| crystal | case | method | remark | Zn 1s binding energy shift in the initial-state approximation, relative to the Zn mean in the pristine film [eV] | Zn 1s binding energy shift in the initial-state approximation, relative to the same atom without the defect [eV] |
|---|---|---|---|---|---|
| non-crystalline InGaZnO4 | Zn atom (bonded to 4 O; 2.81 Å from the defect) at an O vacancy holding one H (charge +1; as H on metal; the missing O was bonded to 1 In, 1 Ga and 1 Zn; nearest metals Ga at 1.7 Å, Zn at 2.1 Å, In at 2.3 Å, Zn at 2.8 Å and Zn at 3.0 Å) | r2SCAN | not checked against measurements; a learned potential made the glass; without the cell's charged background, about 0.2 eV higher per unit of positive charge; with the core hole its sign may differ | 0.09 | 0.12 |